According to r2SCAN, Li₃PO₄ (P6₃mc, no. 186) has a ρ of 2.51 g/cm3 and a cohesive energy (E_coh) of 5.01 eV/atom. As measured, Li3PO4 (lithiophosphate, Pmn21) has a density of 2.48 g/cm³ (X-ray). According to r2SCAN, MgZrF₆ (R-3, no. 148) has a ρ of 3.12 g/cm3, an energy relative to competing phases of -3 meV atom⁻¹ and a cohesive energy (E_coh) of 5.55 eV/atom. At the r²SCAN+D4 level, (C₂H₈N)₂(Br₂)Br₂ (Pbam, no. 55) shows a ρ of 2.01 g/cm3 and an energy relative to competing phases of 92 meV atom⁻¹. At the r2SCAN level, LiGaO₂ (P4₁2₁2, no. 92) shows a ρ of 4.05 g/cm3, an energy relative to competing phases of 17 meV atom⁻¹ and a cohesive energy (E_coh) of 4.72 eV/atom. In experiments on LiGaO2 (orthorhombic, Pna21), the density is 4.175 g/cm³. According to r2SCAN, CuFeF5 (P-1) has a ρ of 4.31 g/cm3, an energy relative to competing phases of 42 meV atom⁻¹ and a cohesive energy (E_coh) of 4.09 eV/atom. At the r²SCAN+rVV10 level, Ra(PF₆)₂ (P-3m1, no. 164) shows a ρ of 4.15 g/cm3 and a cohesive energy (E_coh) of 4.46 eV/atom. According to r2SCAN, Hf₂CoAs (P2₁/m, no. 11) has a ρ of 11.96 g/cm3, an energy relative to competing phases of 26 meV atom⁻¹, a cohesive energy (E_coh) of 5.84 eV/atom and a density of states at the Fermi energy of 0.55 per eV per atom. According to r²SCAN+U, Ca₂MnVO₆ (P2₁/c, no. 14) has a ρ of 4.34 g/cm3 and a density of states at the Fermi energy of 0.06 per eV per atom. At the r²SCAN+U level, LiPdCrF₆ (P-31c, no. 163) shows a ρ of 4.52 g/cm3 and an energy relative to competing phases of -16 meV atom⁻¹. At the r²SCAN+rVV10 level, Cs₂HgI₄ (P2₁/m, no. 11) shows a ρ of 4.90 g/cm3, an energy relative to competing phases of -5 meV atom⁻¹ and a cohesive energy (E_coh) of 2.36 eV/atom. At the r2SCAN level, Hg2OF2 (Cmcm) shows a ρ of 10.47 g/cm3, an energy relative to competing phases of -14 meV atom⁻¹ and a cohesive energy (E_coh) of 2.26 eV/atom. At the r2SCAN level, RbCaZr₂F₁₁ (Cm, no. 8) shows a ρ of 3.72 g/cm3, an energy relative to competing phases of 38 meV atom⁻¹ and a cohesive energy (E_coh) of 5.56 eV/atom. According to r²SCAN+rVV10, Rb₉Mn₂Te₄Cl₅ (I4/mmm, no. 139) has a ρ of 3.42 g/cm3, an energy relative to competing phases of 37 meV atom⁻¹ and a cohesive energy (E_coh) of 3.19 eV/atom. At the r²SCAN+U level, BaFeBO₄ (P31c, no. 159) shows a ρ of 4.74 g/cm3. At the r²SCAN+rVV10 level, HfTaSi₃Cl (Cmcm, no. 63) shows a ρ of 7.90 g/cm3, a cohesive energy (E_coh) of 5.77 eV/atom and a density of states at the Fermi energy of 0.344 per eV per atom. According to r²SCAN+rVV10, YFeI (P63/mmc) has a ρ of 5.71 g/cm3, a cohesive energy (E_coh) of 4.26 eV/atom and a density of states at the Fermi energy of 0.36 per eV per atom. According to r2SCAN, KY(CO₃)₂ (C2/c, no. 15) has a ρ of 3.17 g/cm3 and a cohesive energy (E_coh) of 6.05 eV/atom. At the r2SCAN level, KCu₂H₃O₂(SeO₄)₂ (C2/m, no. 12) shows a ρ of 3.95 g/cm3, an energy relative to competing phases of -16 meV atom⁻¹ and a cohesive energy (E_coh) of 3.71 eV/atom. According to r2SCAN, Ti₂Ni₂Be₁₅ (R-3m, no. 166) has a ρ of 3.37 g/cm3, an energy relative to competing phases of 19 meV atom⁻¹, a cohesive energy (E_coh) of 4.24 eV/atom and a density of states at the Fermi energy of 0.32 per eV per atom. At the optB86b-vdW level, Tm(OH)₂Cl (P2₁/m, no. 11) shows a ρ of 5.79 g/cm3 and an energy relative to competing phases of -40 meV atom⁻¹. At the r2SCAN level, MgPt(CN)₂ (I4/mmm, no. 139) shows a ρ of 4.71 g/cm3, an energy relative to competing phases of 421 meV atom⁻¹ and a cohesive energy (E_coh) of 5.45 eV/atom. At the r²SCAN+rVV10 level, Ta₈W₃Re₅S₂ (P4mm, no. 99) shows a ρ of 16.87 g/cm3, an energy relative to competing phases of 84 meV atom⁻¹, a cohesive energy (E_coh) of 8.13 eV/atom and a density of states at the Fermi energy of 0.32 per eV per atom. At the r2SCAN level, MgMn3CoNi3 (P4mm) shows a ρ of 7.04 g/cm3, a cohesive energy (E_coh) of 3.98 eV/atom and a density of states at the Fermi energy of 0.22 per eV per atom. According to r²SCAN+rVV10, Cs2Sn2S5 (I-42m) has a ρ of 3.53 g/cm3, an energy relative to competing phases of 56 meV atom⁻¹ and a cohesive energy (E_coh) of 3.54 eV/atom.